Within HSE06 hybrid DFT, orthorhombic Bi2O3 (bismuth oxide) (Pccn) (wavelength: 589) is found to have a HSE06 refractive index at 589 nm of 2.18 and a Δn at 589 nm (HSE06 bands) of 0.118.
Within HSE06 hybrid DFT, tetragonal La2 O5 S2 Zr2 (I4/mmm) (wavelength: 589) is found to have a HSE06 refractive index at 589 nm of 2.20 and a Δn at 589 nm (HSE06 bands) of 0.010.